Relaxed structures from a DFT study of Sn on Zr's site at the prismatic ⟨a⟩ edge dislocation in Zr (P63/mmc)

They can include metastable forms and reference structures, such as a clean host or a free molecule. Learned potentials proposed many of the starting structures, and made any amorphous part.

The defect in the dipole's cell (SnZr647), relaxed in PBEsol with the first 422 atoms held:
648
Lattice="42.8226 0 0 1.4974 33.2304 0 0 0 10.2462" pbc="T T T"
Zr 22.397 1.718 0.001
Zr 19.105 1.843 0.001
Zr 42.098 1.768 0.001
Zr 2.595 1.905 0.001
Zr 5.899 1.98 0.001
Zr 9.207 1.999 0
Zr 12.515 1.992 0
Zr 15.815 1.95 0.001
Zr 27.325 4.314 0.002
Zr 37.131 4.336 0.002
Zr 24.057 4.397 0.002
Zr 40.414 4.427 0.001
Zr 20.778 4.509 0.001
Zr 0.894 4.551 0.001
Zr 17.471 4.646 0.001
Zr 4.231 4.682 0.001
Zr 7.544 4.727 0
Zr 10.853 4.735 0
Zr 14.162 4.714 0.001
Zr 28.981 7.032 0.002
Zr 32.212 7.011 0.002
Zr 35.45 7.041 0.002
Zr 25.745 7.098 0.002
Zr 38.702 7.116 0.001
Zr 22.488 7.199 0.002
Zr 41.988 7.227 0.001
Zr 19.185 7.325 0.002
Zr 2.51 7.369 0
Zr 5.886 7.537 -0.001
Zr 15.815 7.493 0.002
Zr 9.193 7.571 0
Zr 12.492 7.559 0
Zr 27.467 9.833 0.002
Zr 30.615 9.784 0.002
Zr 33.768 9.786 0.002
Zr 36.917 9.84 0.002
Zr 24.33 9.92 0.002
Zr 40.05 9.937 0.001
Zr 21.213 10.041 0.002
Zr 43.151 10.082 0
Zr 18.153 10.219 0.001
Zr 3.355 10.304 0
Zr 6.324 10.525 0
Zr 15.158 10.459 0
Zr 9.267 10.57 -0.001
Zr 12.204 10.558 0.001
Zr 29.077 12.608 0.002
Zr 32.178 12.577 0.002
Zr 35.278 12.61 0.002
Zr 25.98 12.685 0.002
Zr 38.373 12.695 0.002
Zr 22.896 12.801 0.002
Zr 41.447 12.831 0.001
Zr 1.659 13.036 0
Zr 19.847 12.976 0.001
Zr 4.687 13.236 0
Zr 16.818 13.181 0.001
Zr 7.727 13.33 0
Zr 10.751 13.344 0
Zr 13.777 13.309 0.001
Zr 24.507 15.57 0.001
Zr 21.46 15.733 0.001
Zr 42.86 15.772 0.001
Zr 18.414 15.911 0.001
Zr 3.085 15.954 0
Zr 15.351 16.044 0
Zr 6.154 16.076 0
Zr 9.221 16.135 0
Zr 12.281 16.124 0
Zr 23.054 18.491 0.001
Zr 1.485 18.677 0.001
Zr 19.999 18.65 0.001
Zr 4.565 18.797 0
Zr 16.923 18.771 0
Zr 7.654 18.88 0
Zr 10.747 18.906 0
Zr 13.839 18.861 0
Zr 21.606 21.376 0
Zr 2.952 21.513 0.001
Zr 18.519 21.497 0
Zr 6.061 21.604 0
Zr 12.302 21.647 0
Zr 15.416 21.59 0
Zr 9.18 21.653 0
Zr 20.145 24.205 0
Zr 4.434 24.31 0.001
Zr 17.028 24.303 0
Zr 7.579 24.374 0
Zr 10.735 24.395 0
Zr 13.888 24.37 0
Zr 18.805 26.991 0
Zr 5.873 27.066 0.001
Zr 9.109 27.109 0
Zr 12.341 27.111 0
Zr 15.57 27.069 0
Zr 20.538 29.638 0
Zr 4.163 29.723 0.001
Zr 17.263 29.738 0
Zr 7.441 29.791 0
Zr 10.717 29.817 0
Zr 13.992 29.8 0
Zr 22.217 32.285 0.001
Zr 2.478 32.367 0.001
Zr 18.929 32.405 0.001
Zr 5.774 32.464 0.001
Zr 9.064 32.509 0
Zr 12.359 32.514 0
Zr 15.648 32.483 0.001
Zr 20.722 0.927 2.562
Zr 0.959 1.019 2.562
Zr 17.437 1.04 2.562
Zr 4.252 1.104 2.562
Zr 7.548 1.144 2.562
Zr 10.858 1.146 2.562
Zr 14.158 1.115 2.562
Zr 25.674 3.481 2.563
Zr 38.778 3.525 2.563
Zr 22.4 3.577 2.563
Zr 42.074 3.641 2.563
Zr 19.111 3.702 2.562
Zr 2.565 3.772 2.562
Zr 5.868 3.815 2.562
Zr 9.192 3.811 2.562
Zr 12.52 3.81 2.562
Zr 15.829 3.793 2.562
Zr 30.59 6.118 2.563
Zr 33.822 6.127 2.563
Zr 24.126 6.227 2.563
Zr 27.36 6.154 2.563
Zr 37.06 6.177 2.563
Zr 20.871 6.325 2.563
Zr 40.314 6.259 2.563
Zr 0.78 6.364 2.562
Zr 4.149 6.444 2.561
Zr 7.514 6.436 2.561
Zr 10.855 6.436 2.562
Zr 14.204 6.439 2.563
Zr 17.565 6.43 2.563
Zr 32.183 8.837 2.564
Zr 25.886 8.916 2.563
Zr 29.029 8.854 2.564
Zr 35.339 8.866 2.564
Zr 38.481 8.937 2.563
Zr 22.765 9.011 2.563
Zr 41.598 9.038 2.562
Zr 19.672 9.122 2.563
Zr 1.852 9.156 2.561
Zr 7.788 9.242 2.561
Zr 10.742 9.245 2.56
Zr 13.693 9.245 2.559
Zr 4.849 9.253 2.56
Zr 16.643 9.253 2.563
Zr 27.494 11.63 2.563
Zr 30.61 11.58 2.564
Zr 33.733 11.583 2.563
Zr 36.851 11.641 2.563
Zr 24.39 11.719 2.563
Zr 39.957 11.738 2.563
Zr 21.299 11.835 2.563
Zr 43.042 11.869 2.562
Zr 3.256 12.031 2.561
Zr 18.245 11.991 2.562
Zr 6.252 12.135 2.561
Zr 9.245 12.12 2.561
Zr 12.247 12.128 2.562
Zr 15.234 12.129 2.562
Zr 25.983 14.445 2.563
Zr 22.905 14.56 2.562
Zr 41.419 14.58 2.563
Zr 19.847 14.716 2.562
Zr 1.649 14.751 2.562
Zr 4.686 14.91 2.562
Zr 16.806 14.877 2.562
Zr 7.721 14.977 2.562
Zr 10.741 14.984 2.562
Zr 13.764 14.97 2.562
Zr 21.44 17.472 2.562
Zr 18.396 17.64 2.562
Zr 3.083 17.668 2.562
Zr 6.146 17.778 2.561
Zr 9.209 17.829 2.561
Zr 12.265 17.821 2.561
Zr 15.333 17.754 2.562
Zr 20.008 20.408 2.561
Zr 16.929 20.532 2.562
Zr 4.534 20.555 2.562
Zr 7.631 20.631 2.562
Zr 13.832 20.615 2.561
Zr 10.731 20.654 2.562
Zr 18.584 23.295 2.561
Zr 6 23.404 2.562
Zr 12.303 23.443 2.561
Zr 15.45 23.387 2.561
Zr 9.15 23.45 2.561
Zr 20.449 26.014 2.561
Zr 4.234 26.131 2.562
Zr 17.187 26.119 2.561
Zr 7.483 26.199 2.562
Zr 10.718 26.221 2.562
Zr 13.95 26.192 2.561
Zr 18.88 28.819 2.561
Zr 5.808 28.908 2.562
Zr 15.611 28.906 2.561
Zr 9.079 28.956 2.562
Zr 12.346 28.957 2.561
Zr 20.542 31.496 2.562
Zr 4.143 31.59 2.562
Zr 17.265 31.596 2.562
Zr 7.425 31.656 2.562
Zr 10.708 31.683 2.562
Zr 13.991 31.662 2.562
Zr 22.397 1.718 5.124
Zr 19.105 1.843 5.124
Zr 42.098 1.768 5.124
Zr 2.595 1.905 5.124
Zr 5.899 1.98 5.124
Zr 9.207 1.999 5.123
Zr 12.515 1.992 5.123
Zr 15.815 1.95 5.124
Zr 27.325 4.314 5.125
Zr 37.131 4.336 5.125
Zr 24.057 4.397 5.125
Zr 40.414 4.427 5.124
Zr 20.778 4.509 5.124
Zr 0.894 4.551 5.124
Zr 17.471 4.646 5.124
Zr 4.231 4.682 5.124
Zr 7.544 4.728 5.123
Zr 10.853 4.735 5.123
Zr 14.162 4.714 5.124
Zr 28.981 7.032 5.125
Zr 32.212 7.011 5.125
Zr 35.45 7.041 5.125
Zr 25.745 7.098 5.125
Zr 38.702 7.116 5.125
Zr 22.489 7.199 5.125
Zr 41.988 7.227 5.124
Zr 19.185 7.325 5.125
Zr 2.51 7.369 5.123
Zr 5.886 7.537 5.122
Zr 15.815 7.493 5.125
Zr 9.193 7.571 5.123
Zr 12.492 7.559 5.123
Zr 27.467 9.833 5.125
Zr 30.615 9.784 5.125
Zr 33.768 9.786 5.125
Zr 36.917 9.84 5.125
Zr 24.33 9.92 5.125
Zr 40.05 9.937 5.124
Zr 21.213 10.041 5.125
Zr 43.151 10.082 5.123
Zr 18.153 10.219 5.124
Zr 3.355 10.304 5.123
Zr 6.324 10.525 5.123
Zr 15.158 10.459 5.123
Zr 9.267 10.57 5.123
Zr 12.204 10.558 5.124
Zr 29.077 12.608 5.125
Zr 32.178 12.577 5.125
Zr 35.278 12.609 5.125
Zr 25.98 12.685 5.125
Zr 38.373 12.694 5.125
Zr 22.896 12.801 5.125
Zr 41.447 12.831 5.124
Zr 1.659 13.036 5.123
Zr 19.847 12.975 5.125
Zr 4.687 13.236 5.123
Zr 16.818 13.181 5.124
Zr 7.727 13.33 5.123
Zr 10.75 13.344 5.123
Zr 13.776 13.309 5.124
Zr 24.507 15.57 5.124
Zr 21.46 15.733 5.124
Zr 42.86 15.772 5.124
Zr 18.414 15.911 5.124
Zr 3.085 15.954 5.123
Zr 15.351 16.044 5.124
Zr 6.154 16.076 5.123
Zr 9.221 16.135 5.123
Zr 12.281 16.124 5.123
Zr 23.054 18.491 5.124
Zr 1.485 18.677 5.124
Zr 19.999 18.65 5.124
Zr 4.565 18.797 5.123
Zr 16.923 18.771 5.124
Zr 7.654 18.88 5.123
Zr 10.747 18.906 5.123
Zr 13.839 18.861 5.123
Zr 21.606 21.376 5.123
Zr 2.952 21.513 5.124
Zr 18.519 21.497 5.123
Zr 6.061 21.604 5.123
Zr 12.302 21.647 5.123
Zr 15.416 21.59 5.123
Zr 9.18 21.653 5.123
Zr 20.145 24.205 5.123
Zr 4.434 24.31 5.124
Zr 17.028 24.303 5.123
Zr 7.579 24.374 5.123
Zr 10.735 24.395 5.123
Zr 13.888 24.37 5.123
Zr 18.805 26.991 5.123
Zr 5.873 27.066 5.124
Zr 9.109 27.109 5.123
Zr 12.341 27.111 5.123
Zr 15.57 27.069 5.123
Zr 20.538 29.638 5.123
Zr 4.163 29.723 5.124
Zr 17.263 29.738 5.123
Zr 7.441 29.791 5.123
Zr 10.717 29.817 5.123
Zr 13.992 29.8 5.123
Zr 22.217 32.285 5.124
Zr 2.478 32.367 5.124
Zr 18.929 32.405 5.124
Zr 5.774 32.464 5.124
Zr 9.064 32.509 5.124
Zr 12.359 32.514 5.123
Zr 15.648 32.483 5.124
Zr 20.722 0.927 7.685
Zr 0.959 1.019 7.685
Zr 17.437 1.04 7.685
Zr 4.252 1.104 7.685
Zr 7.547 1.144 7.685
Zr 10.857 1.146 7.685
Zr 14.158 1.115 7.685
Zr 25.674 3.481 7.686
Zr 38.778 3.526 7.686
Zr 22.4 3.577 7.686
Zr 42.074 3.641 7.686
Zr 19.111 3.702 7.685
Zr 2.565 3.772 7.686
Zr 5.868 3.815 7.685
Zr 9.192 3.811 7.685
Zr 12.52 3.81 7.685
Zr 15.829 3.793 7.685
Zr 30.59 6.118 7.686
Zr 33.822 6.127 7.686
Zr 24.126 6.227 7.686
Zr 27.36 6.154 7.686
Zr 37.06 6.177 7.686
Zr 20.871 6.325 7.686
Zr 40.314 6.259 7.686
Zr 0.78 6.364 7.685
Zr 4.149 6.444 7.684
Zr 7.513 6.436 7.684
Zr 10.855 6.436 7.685
Zr 14.203 6.439 7.686
Zr 17.565 6.43 7.686
Zr 32.183 8.837 7.687
Zr 25.886 8.916 7.686
Zr 29.029 8.854 7.687
Zr 35.339 8.866 7.687
Zr 38.481 8.937 7.686
Zr 22.765 9.011 7.686
Zr 41.598 9.038 7.685
Zr 19.672 9.122 7.686
Zr 1.852 9.156 7.684
Zr 7.788 9.242 7.684
Zr 10.742 9.245 7.683
Zr 13.693 9.245 7.682
Zr 4.849 9.253 7.683
Zr 16.643 9.253 7.686
Zr 27.495 11.63 7.686
Zr 30.61 11.58 7.687
Zr 33.733 11.583 7.687
Zr 36.851 11.641 7.686
Zr 24.39 11.719 7.686
Zr 39.957 11.738 7.686
Zr 21.299 11.835 7.686
Zr 43.042 11.869 7.685
Zr 3.256 12.031 7.684
Zr 18.245 11.991 7.685
Zr 6.252 12.135 7.684
Zr 9.245 12.12 7.684
Zr 12.247 12.129 7.685
Zr 15.234 12.129 7.685
Zr 25.983 14.445 7.686
Zr 22.905 14.56 7.686
Zr 41.419 14.58 7.686
Zr 19.847 14.716 7.685
Zr 1.649 14.751 7.685
Zr 4.686 14.91 7.685
Zr 16.806 14.877 7.685
Zr 7.721 14.977 7.685
Zr 10.741 14.984 7.685
Zr 13.764 14.969 7.685
Zr 21.44 17.472 7.685
Zr 18.396 17.64 7.685
Zr 3.083 17.668 7.685
Zr 6.146 17.778 7.684
Zr 9.209 17.829 7.684
Zr 12.265 17.821 7.684
Zr 15.333 17.754 7.685
Zr 20.008 20.408 7.684
Zr 16.929 20.532 7.684
Zr 4.534 20.555 7.685
Zr 7.631 20.631 7.685
Zr 13.832 20.615 7.684
Zr 10.731 20.654 7.685
Zr 18.584 23.295 7.684
Zr 6 23.404 7.685
Zr 12.303 23.443 7.684
Zr 15.45 23.387 7.684
Zr 9.15 23.45 7.684
Zr 20.449 26.014 7.684
Zr 4.234 26.131 7.685
Zr 17.187 26.119 7.684
Zr 7.483 26.199 7.685
Zr 10.719 26.221 7.684
Zr 13.95 26.192 7.684
Zr 18.88 28.819 7.685
Zr 5.808 28.908 7.685
Zr 15.611 28.906 7.684
Zr 9.079 28.956 7.684
Zr 12.346 28.957 7.685
Zr 20.542 31.496 7.685
Zr 4.143 31.59 7.685
Zr 17.265 31.596 7.685
Zr 7.425 31.656 7.685
Zr 10.708 31.683 7.685
Zr 13.991 31.662 7.685
Zr 25.669 1.623 0.002
Zr 28.94 1.573 0.002
Zr 32.23 1.564 0
Zr 35.52 1.593 0.002
Zr 38.799 1.657 0.001
Zr 30.588 4.275 0.002
Zr 33.859 4.283 0.002
Zr 30.64 15.408 0
Zr 33.693 15.4 -0.001
Zr 27.571 15.465 0
Zr 36.754 15.468 0.001
Zr 39.819 15.586 0
Zr 26.097 18.341 0
Zr 41.248 18.516 0.002
Zr 27.672 21.104 0.003
Zr 24.658 21.222 0.002
Zr 33.655 21.164 0.012
Zr 39.63 21.236 0.009
Zr 42.682 21.393 0.001
Zr 23.239 24.093 0
Zr 1.309 24.214 0.003
Zr 25.387 26.791 0
Zr 28.775 26.779 0.01
Zr 32.1 26.825 0.009
Zr 38.755 26.774 0.018
Zr 22.067 26.891 -0.001
Zr 42.15 26.886 0
Zr 2.62 26.989 0
Zr 27.126 29.417 0.003
Zr 30.434 29.434 0.004
Zr 37.054 29.436 0.007
Zr 23.831 29.509 0.001
Zr 40.354 29.456 0.002
Zr 43.686 29.61 0.002
Zr 28.782 32.111 0.002
Zr 32.08 32.111 0.001
Zr 38.685 32.142 0.004
Zr 25.506 32.17 0.002
Zr 41.975 32.221 0.002
Zr 32.154 24.012 0.054
Zr 35.106 24.027 0.064
Zr 27.293 0.741 2.563
Zr 30.583 0.734 2.563
Zr 33.878 0.744 2.563
Zr 24.012 0.808 2.562
Zr 37.166 0.78 2.563
Zr 40.461 0.879 2.562
Zr 28.942 3.432 2.563
Zr 32.221 3.426 2.563
Zr 35.5 3.455 2.563
Zr 32.158 14.316 2.563
Zr 29.067 14.358 2.563
Zr 35.255 14.352 2.564
Zr 38.343 14.449 2.564
Zr 30.625 17.092 2.562
Zr 33.683 17.075 2.563
Zr 27.554 17.165 2.562
Zr 36.749 17.161 2.563
Zr 24.489 17.298 2.562
Zr 39.821 17.29 2.563
Zr 42.864 17.495 2.562
Zr 32.157 19.843 2.562
Zr 29.125 19.891 2.562
Zr 35.165 19.869 2.562
Zr 26.087 20.026 2.562
Zr 38.223 19.983 2.563
Zr 23.056 20.229 2.561
Zr 41.241 20.239 2.563
Zr 1.455 20.433 2.563
Zr 30.666 22.563 2.561
Zr 33.625 22.645 2.563
Zr 36.606 22.594 2.563
Zr 27.746 22.753 2.563
Zr 24.758 22.987 2.561
Zr 39.524 22.991 2.563
Zr 21.701 23.168 2.561
Zr 42.565 23.188 2.563
Zr 2.859 23.315 2.563
Zr 30.479 25.605 2.563
Zr 36.997 25.623 2.562
Zr 27.135 25.729 2.561
Sn 33.739 25.694 2.563
Zr 23.764 25.889 2.561
Zr 40.437 25.9 2.564
Zr 43.774 26.031 2.563
Zr 28.825 28.505 2.562
Zr 32.128 28.51 2.563
Zr 35.351 28.509 2.563
Zr 25.483 28.573 2.562
Zr 38.663 28.552 2.563
Zr 22.164 28.704 2.562
Zr 42.04 28.708 2.563
Zr 2.526 28.824 2.562
Zr 30.44 31.244 2.563
Zr 27.141 31.265 2.562
Zr 33.739 31.26 2.563
Zr 37.026 31.265 2.563
Zr 40.331 31.334 2.563
Zr 23.838 31.37 2.562
Zr 43.668 31.485 2.562
Zr 25.669 1.622 5.124
Zr 28.94 1.573 5.124
Zr 32.23 1.564 5.126
Zr 35.52 1.594 5.124
Zr 38.799 1.657 5.124
Zr 30.588 4.275 5.125
Zr 33.859 4.283 5.125
Zr 30.64 15.408 5.126
Zr 33.693 15.4 5.127
Zr 27.571 15.465 5.126
Zr 36.754 15.468 5.126
Zr 39.819 15.586 5.127
Zr 26.098 18.341 5.125
Zr 29.138 18.254 5.127
Zr 32.167 18.251 5.132
Zr 35.167 18.262 5.131
Zr 38.215 18.335 5.128
Zr 41.248 18.516 5.123
Zr 27.672 21.104 5.122
Zr 30.662 21.099 5.136
Zr 36.636 21.087 5.139
Zr 24.658 21.221 5.122
Zr 33.655 21.162 5.111
Zr 39.629 21.237 5.118
Zr 42.682 21.393 5.125
Zr 26.267 23.976 5.127
Zr 29.224 23.975 5.13
Zr 32.153 24.012 5.077
Zr 35.105 24.026 5.067
Zr 38.018 23.973 5.136
Zr 23.239 24.093 5.123
Zr 41.035 24.105 5.132
Zr 1.308 24.214 5.124
Zr 25.389 26.791 5.123
Zr 28.779 26.779 5.113
Zr 32.103 26.826 5.117
Zr 35.416 26.833 5.133
Zr 38.755 26.774 5.109
Zr 22.067 26.891 5.124
Zr 42.15 26.886 5.127
Zr 2.62 26.989 5.125
Zr 27.127 29.417 5.122
Zr 30.436 29.433 5.122
Zr 37.053 29.437 5.118
Zr 23.832 29.509 5.123
Zr 33.747 29.466 5.139
Zr 40.353 29.457 5.123
Zr 43.686 29.61 5.123
Zr 28.783 32.111 5.123
Zr 32.081 32.112 5.125
Zr 35.393 32.12 5.129
Zr 38.685 32.142 5.122
Zr 25.506 32.169 5.123
Zr 41.975 32.221 5.124
Zr 27.29 0.741 7.686
Zr 30.576 0.735 7.686
Zr 33.882 0.748 7.686
Zr 24.011 0.808 7.685
Zr 37.168 0.781 7.686
Zr 40.463 0.88 7.686
Zr 28.941 3.432 7.686
Zr 32.22 3.427 7.686
Zr 35.502 3.456 7.686
Zr 32.16 14.323 7.687
Zr 29.069 14.361 7.686
Zr 35.255 14.36 7.686
Zr 38.34 14.453 7.687
Zr 30.625 17.106 7.686
Zr 33.684 17.098 7.685
Zr 27.557 17.176 7.686
Zr 36.75 17.174 7.686
Zr 24.491 17.3 7.685
Zr 39.819 17.303 7.686
Zr 42.861 17.496 7.685
Zr 29.131 19.916 7.685
Zr 32.16 19.898 7.685
Zr 35.166 19.918 7.686
Zr 26.091 20.035 7.685
Zr 38.216 20.017 7.686
Zr 23.059 20.228 7.685
Zr 41.234 20.238 7.686
Zr 1.454 20.43 7.686
Zr 30.718 22.667 7.686
Zr 33.626 22.695 7.683
Zr 36.545 22.718 7.686
Zr 27.756 22.76 7.686
Zr 24.758 22.984 7.685
Zr 39.528 22.967 7.687
Zr 21.701 23.168 7.684
Zr 42.572 23.185 7.686
Zr 2.86 23.316 7.686
Zr 27.146 25.737 7.683
Zr 30.486 25.671 7.685
Zr 33.746 25.707 7.687
Zr 37.01 25.706 7.687
Zr 23.766 25.888 7.684
Zr 40.414 25.905 7.686
Zr 43.769 26.028 7.686
Zr 28.804 28.501 7.685
Zr 32.094 28.503 7.686
Zr 35.39 28.532 7.687
Zr 38.678 28.547 7.686
Zr 25.475 28.574 7.685
Zr 22.162 28.705 7.685
Zr 42.046 28.71 7.686
Zr 2.527 28.824 7.685
Zr 30.431 31.241 7.686
Zr 27.134 31.266 7.685
Zr 33.732 31.272 7.686
Zr 37.042 31.267 7.686
Zr 40.337 31.338 7.686
Zr 23.835 31.371 7.685
Zr 43.669 31.486 7.686
Zr 29.138 18.254 10.244
Zr 32.168 18.251 10.238
Zr 35.167 18.261 10.24
Zr 38.215 18.335 10.244
Zr 30.662 21.096 10.234
Zr 36.637 21.085 10.233
Zr 26.268 23.977 10.243
Zr 29.226 23.976 10.245
Zr 38.019 23.972 10.239
Zr 41.036 24.105 10.242
Zr 35.414 26.833 10.238
Zr 33.744 29.466 10.234
Zr 35.393 32.119 10.243
